DFT results

According to HSE06@PBE, a sheet of SnSSe (+1.5% uniaxial strain in its plane, at right angles to a shortest lattice vector) has a calculated band gap of 1.6 eV.